First-principles data

- LiFe₂Rh₂IrO₈ (P4₃2₁2): r2SCAN+U largest site-resolved magnetic moment 3.69 μ_B, saturation magnetisation μ_0M_s 0.00 T, energy of the lowest non-ferromagnetic order relative to the ferromagnetic state -27 meV per magnetic atom